When CsYIn2Br6 in R3 (on the lattice of CsLaIn2Br6) is calculated with evGW0@r2SCAN, the computed E$_{gap}$ is 5.49 eV.
We ran hybrid DFT (HSE06) on the Ta-Al compound TaAl$_{2}$ in P6/mmm, #191 (on the lattice of ZrAl2) and found that its computed E$_{gap}$ is 0.00 eV.